First-principles data

P2O5 in Fdd2, Cl on O's site, site 16b at 0.08 0.31 0.02, in the growth that favours it most by r²SCAN with HSE06 band edges (remark: further charges may be stable) => formation energy with the Fermi level at midgap 1.20 eV